Simulation summary

bare ruthenium(0001) versus amorphous Al2O3, OH coverage 7.2 nm⁻², initial uptake of tricarbonyl(2,3-dimethylbutadiene)ruthenium with no inhibitor, gas-phase precursor at a pressure of 10 Pa by transition-state theory on optB88-vdW//r²SCAN+rVV10 (no better than guessing on published processes) (remark: r2SCAN+rVV10 missed its lab check on sticking probabilities; first steps on ideal surfaces, not a film's selectivity; one patch of a glass that a learned potential made; the limits are for a further step that takes 1 s or no time; the slab has a lower form; this approach missed its lab check on selectivity; uptake on Ru(0001) may be too high) -> lower limit of log10 of the uptake rate on Ru(0001) over that on Al2O3 (150 °C) 7.8, lower limit of log10 of the uptake rate on Ru(0001) over that on Al2O3 (250 °C) 7.4, lower limit of log10 of the uptake rate on Ru(0001) over that on Al2O3 (350 °C) 7.1, upper limit of log10 of the uptake rate on Ru(0001) over that on Al2O3 (150 °C) 11.2, upper limit of log10 of the uptake rate on Ru(0001) over that on Al2O3 (250 °C) 10.1, upper limit of log10 of the uptake rate on Ru(0001) over that on Al2O3 (350 °C) 9.3